DFT results

Within LDA (VWN), HfTe2 (P6_3mc) (at p = 3 GPa) is found to have a calculated band gap of 0.00 eV.
Within GFN1-xTB (tight binding), Pb5HgSe3Te3 (P3m1) is found to have a volume of 27.5 Å³ per atom.
BaCaS2 (R-3m) was studied in PBEsol+D3, where its volume equals 26.5 Å³ per atom.
AlSiP (P3m1) (-3% biaxial strain in the (0001) plane) was studied in r²SCAN, where its strain normal to the (0001) plane equals 1.442 %.
Within SOGGA11, Ta4W4CuRu (Cmmm) is found to have a calculated band gap of 0.00 eV.
Within rVV10, CdSe (R-3m) (remark: without LO-TO splitting) is found to have a top optical phonon of 189 cm⁻¹.
Within vdW-DF-cx, Sc2PtAg (P4/mmm) (remark: doubtful: it includes the strain energy of another functional's geometry) is found to have an energy of formation of -0.81 eV per atom.
MnAu5 (P-62m) (at p = 6 GPa) was studied in HSE, where its net moment equals 0.76 μB per atom.
Within r2SCAN+rVV10, α-PbO (P4/nmm) (uniaxial strain ε = -3% along [001]) is found to have a lattice constant a of 4.009 Å, a density of 9.532 g/cm³, a mean distance to the nearest neighbour of 2.324 Å, a shortest distance from O to its first shell of neighbours of 2.324 Å, a longest distance from O to its first shell of neighbours of 2.324 Å and a mean transverse strain of 0.436 %. When unstrained PbO (red, tetragonal (litharge), P4/nmm) is measured, the density is 9.34 g/cm³ (303 K). When unstrained PbO (tetragonal, P4/nmm) is measured, a = 3.976, c = 5.023 Å.
Sn4Se3Te (R-3m) (+0.75% biaxial strain in the (0001) plane) was studied in PET-OMat-S (machine-learned potential), where its energy relative to the unstrained cell equals 0.546 meV/atom and its mean in-plane stress, positive in tension equals 0.426 GPa.
Within r²SCAN, PbMgZn2Se2Te2 (Cm) (remark: doubtful) is found to have a mean electron mass of 0.63 electron masses.
Ba2MgS2Br2 (I4/mmm) ((100) biaxial strain, ε = -2%) was studied in HLE17, where its calculated band gap equals 3.22 eV.
K2SrGeCl6 (R3) was studied in evGW0@PBEsol, where its calculated smallest direct gap equals 6.149 eV.
Within vdW-DF-cx, VP (P-6m2) (remark: doubtful: the average over energy may be far from the value at the Fermi level itself, and can even change the other way) is found to have a density of states within about 0.4 eV of the Fermi level of 0.494 states/eV per atom.
Within optB88-vdW, Ta2Pb (I4/mmm) is found to have an energy of formation of 0.35 eV per atom.
CuInSiGeO6 (R3) was studied in r²SCAN, where its volume equals 9.4 Å³ per atom.
Within HSE, BaPt2P4 (Immm) is found to have a calculated band gap of 0.00 eV.
Within GGA-PBEsol, MgLaNi2Ge2 (P-3m1) (with the lattice vectors of MgLaNi2Si2) is found to have a resistivity times mean free path, ρλ (along c) of 17.81 10⁻¹⁶ Ω m².
Within HSE, RbTlCuAuI4 (C2) (+1% [100] uniaxial strain, lateral dimensions fixed) is found to have a calculated smallest direct gap of 3.752 eV, an energy relative to the unstrained cell of 0.218 meV/atom and a uniaxial stress, positive in tension of 0.148 GPa.
TaZrMn4 (F-43m) was studied in SevenNet-l3i5 (machine-learned potential), where its bulk modulus equals 180 GPa.
Within r²SCAN, B4Al3NP6 (R3m) is found to have a lowest optical phonon at the zone centre (negative if imaginary) of 72.88 cm⁻¹.
Mg2ZnN2 (I4/mmm) (at p = 16 GPa) was studied in rev-vdW-DF2 (remark: doubtful: the gap is so narrow that the bands may be crossed or inverted), where its calculated band gap equals 0.10 eV.
CaPtAs2O8 (C2/m) ((001) biaxial strain, ε = +2%) was studied in HSE, where its volume equals 13.4 Å³ per atom.
Within r²SCAN, MgHgO2 (Pmmn) is found to have a volume of 12.4 Å³ per atom.